Simulation summary

With PBE, we obtain for the (11-20) surface of InGa4As5 (R3m) (8.3 Å film) a surface energy σ of 0.49 J m-2. Calculations on the (100) surface plane of Zr₅CN₄ (C2/m, #12) (film 18.7 angstroms in thickness) with PET-OMAD-S (machine-learned potential) yield a surface energy σ of 2.86 J m-2. Calculations on the (0001) surface plane of α-Ga₂O₃ (film 4.5 angstroms in thickness) with PBEsol yield a surface energy σ of 1.20 J m-2. Calculations on the (010) surface plane of Ge₃SSeTe (Cm, #8) (film 6.0 angstroms in thickness) with r2SCAN (remark: doubtful: it includes the strain energy of another functional's geometry) yield a surface energy σ of 0.30 J m-2. With PBE+D3(BJ), we obtain for the (010) surface plane of AuAg (Pmmn, #59) (film 12.1 angstroms in thickness) (remark: doubtful: it includes the strain energy of another functional's geometry) a surface energy σ of 1.56 J m-2. Calculations on the (010) surface of ScCu2InO4 (C2/m) (4.8 Å film) with LDA yield a surface energy σ of 1.24 J m-2. Calculations on the (110) surface plane of B2 CoAl (film 8.0 angstroms in thickness) with PBE (remark: doubtful: it includes the strain energy of another functional's geometry) yield a surface energy σ of 2.14 J m-2. With PBE, we obtain for the (110) surface of HfTaC2 (P4/mmm) (4.5 Å film) (remark: doubtful: it includes the strain energy of another functional's geometry) a surface energy σ of 1.75 J m-2. With PBE, we obtain for the (010) surface plane of YbZrSi₂ (Amm2, #38) (film 6.1 angstroms in thickness) a surface energy σ of 1.54 J m-2. With PBE, we obtain for the (100) surface plane of CaBeZnGe₂ (P4/nmm, #129) (film 6.1 angstroms in thickness) (remark: doubtful: it includes the strain energy of another functional's geometry) a surface energy σ of 0.78 J m-2. Calculations on the (010) surface of ZnGeN2 (P21/c) (6.4 Å film) with RPBE (remark: doubtful: it includes the strain energy of another functional's geometry) yield a surface energy σ of 1.23 J m-2. Calculations on the (110) surface plane of CoPtNi (I4mm, #107) (film 7.4 angstroms in thickness) with EAM (force field) yield a surface energy σ of 2.42 J m-2. With PET-OMat-S (machine-learned potential), we obtain for the (11-20) surface of wurtzite CdS (P63mc) (10.3 Å film) a surface energy σ of 0.32 J m-2. Calculations on the (100) surface plane of TiGaSb (Fdd2, #43) (film 3.9 angstroms in thickness) with rev-vdW-DF2 (remark: doubtful: it includes the strain energy of another functional's geometry) yield a surface energy σ of 1.13 J m-2. With r2SCAN, we obtain for the (010) surface of Pt2AgCu3 (Amm2) (7.4 Å film) (remark: doubtful: it includes the strain energy of another functional's geometry) a surface energy σ of 1.62 J m-2. With PET-MAD-S 1.6 (machine-learned potential), we obtain for the (010) surface plane of TaNbAsP (Pc, #7) (film 4.8 angstroms in thickness) a surface energy σ of 1.82 J m-2. Calculations on the (112̄0) surface plane of ordered Ca₀.₅Ba₀.₅S (R3̄m, #166) (film 8.5 angstroms in thickness) with PBEsol yield a surface energy σ of 0.75 J m-2. With PBE, we obtain for the (010) surface of Nb2AsP (Imm2) (5.2 Å film) a surface energy σ of 2.47 J m-2. With rigid-ion Morse (force field), we obtain for the (0001) surface of akimotoite (MgSiO3) (R-3) (4.6 Å film) a surface energy σ of 1.46 J m-2. Calculations on the (100) surface of TiRuO4 (P-421m) (7.0 Å film) with PBE yield a surface energy σ of 1.11 J m-2. With PBEsol, we obtain for the (010) surface of HfZrO4 (P21/m) (5.4 Å film) (remark: doubtful: it includes the strain energy of another functional's geometry) a surface energy σ of 1.69 J m-2. With SevenNet-0 (machine-learned potential), we obtain for the (001) surface plane of Au₃Cd₂ (C2/m, #12) (film 4.7 angstroms in thickness) a surface energy σ of 0.58 J m-2. Calculations on the (010) surface plane of LiTi₂O₄ (Imm2, #44) (film 8.0 angstroms in thickness) with PBEsol yield a surface energy σ of 0.76 J m-2. Calculations on the (101̄0) surface plane of NiAs-type VP (P6₃/mmc, #194) (film 5.4 angstroms in thickness) with PW91 (remark: doubtful: it includes the strain energy of another functional's geometry) yield a surface energy σ of 1.64 J m-2.